DFT results

## MgPd₂ in #62
DFT-r2SCAN results
interband ε2 at 3 eV: 9.1
interband ε2 at 5 eV: 5.0

## NiCu5 in Amm2
DFT-r2SCAN results
interband ε2 at 0.5 eV: 49
interband ε2 at 0.75 eV: 40
interband ε2 at 1 eV: 32
interband ε2 at 1.25 eV: 26
interband ε2 at 1.5 eV: 21
interband ε2 at 2 eV: 16

## Pt₅CuAg₂ in #139
DFT-r2SCAN results
interband ε2 at 0.5 eV: 118
interband ε2 at 0.75 eV: 92
interband ε2 at 1 eV: 77
interband ε2 at 1.25 eV: 45
interband ε2 at 1.5 eV: 32
interband ε2 at 2 eV: 21

## Nd₂ReC₂ in #62
DFT-r2SCAN results
interband ε2 at 3 eV: 10
interband ε2 at 5 eV: 7.8

## SrMg3Ir2 in P6/mmm
DFT-r2SCAN results
interband ε2 at 3 eV: 9.6
interband ε2 at 5 eV: 3.9

## FeRhCu₂ in #119
DFT-r2SCAN results
interband ε2 at 0.5 eV: 26
interband ε2 at 0.75 eV: 23
interband ε2 at 1 eV: 30
interband ε2 at 1.25 eV: 35
interband ε2 at 1.5 eV: 35
interband ε2 at 2 eV: 25

## TaCoAl in #189
DFT-r2SCAN results
interband ε2 at 0.5 eV: 20
interband ε2 at 0.75 eV: 20
interband ε2 at 1 eV: 22
interband ε2 at 1.25 eV: 29
interband ε2 at 1.5 eV: 32
interband ε2 at 2 eV: 29

## SrAgAl in P21/c
DFT-r2SCAN results
interband ε2 at 3 eV: 6.6
interband ε2 at 5 eV: 3.9